Computed values

crystal  space group  case  theory  remark  result
Mg2CdHgSe4  P3m1, #156  Li incorporated on the Cd sublattice, sublattice concentration 1/4  HSE06  -  computed widest gap near the Fermi level 1.531 eV; computed gap between filled and empty levels 0.000 eV
SnGe3SeTe3  Cm, #8  -  HSE06  -  computed widest gap near the Fermi level 0.506 eV; computed gap between filled and empty levels 0.506 eV
Mg3WN4  Pmn2_1, #31  Ta incorporated on the W sublattice, sublattice concentration 1/4  DD-r2SCANH  doubtful: the run may have ended in a false, metastable or unconverged electronic or spin state  computed widest gap near the Fermi level 4.239 eV; computed gap between filled and empty levels 0.000 eV; largest spin moment on one atom 0.207 μB
In3Ga2Al3As8  P222, #16  Cd incorporated on the In sublattice (site 2 of 3), sublattice concentration 1/6  HSE06  -  computed widest gap near the Fermi level 0.990 eV; computed gap between filled and empty levels 0.000 eV; largest spin moment on one atom 0.110 μB
MgVO3  Cmcm  -  GW (G₀W₀@r2SCAN)  doubtful  computed widest gap near the Fermi level 3.710 eV
defect chalcopyrite cobalt thiogallate  -  In incorporated on the Co sublattice, 20% In doping  r2SCAN  -  computed widest gap near the Fermi level 1.244 eV; computed gap between filled and empty levels 0.000 eV
AgCdGaTe3  Cm, #8  Au incorporated on the Ag sublattice, sublattice concentration 1/6  HSE06  -  computed widest gap near the Fermi level 0.598 eV; computed gap between filled and empty levels 0.598 eV
In2SeS  P3m1, #156  Br incorporated on the Se sublattice (site 2 of 3), sublattice concentration 1/9  LDA  -  computed widest gap near the Fermi level 0.382 eV; computed gap between filled and empty levels 0.000 eV
Mg2BiAsO6  Cmcm, #63  P incorporated on the O sublattice (3-fold site), 4.17% P doping  BEEF-vdW  -  computed widest gap near the Fermi level 1.655 eV; computed gap between filled and empty levels 0.842 eV
RaSrCdSb2  Cmc21  -  r2SCAN  -  computed widest gap near the Fermi level 0.810 eV; computed gap between filled and empty levels 0.810 eV
Fr2RbScF6  Fm-3m, #225  Zr incorporated on the Sc sublattice, sublattice concentration 1/4  r2SCAN  -  computed widest gap near the Fermi level 7.029 eV; computed gap between filled and empty levels 0.000 eV
Zn2Si2As3Sb  C2, #5  -  LDA  -  computed widest gap near the Fermi level 0.522 eV; computed gap between filled and empty levels 0.522 eV
Cd6SeTe5  P1, #1  -  HSE06  -  computed widest gap near the Fermi level 1.408 eV; computed gap between filled and empty levels 1.408 eV
Ga6AlAs7  Imm2, #44  neutral Ga on the As site (site 3 of 4), cell size N_atoms = 28  r2SCAN+D3(BJ)  -  computed widest gap near the Fermi level 0.268 eV; computed gap between filled and empty levels 0.000 eV
NaScAg2Cl6  R3, #146  -  HSE06  -  computed widest gap near the Fermi level 4.530 eV; computed gap between filled and empty levels 4.530 eV
NaO3Cl  P213  -  HSE06  -  computed widest gap near the Fermi level 7.518 eV; computed gap between filled and empty levels 7.518 eV